Computed values

At the r2SCAN meta-GGA level, PrAuCd (P-62m) shows a bulk modulus of 79 GPa.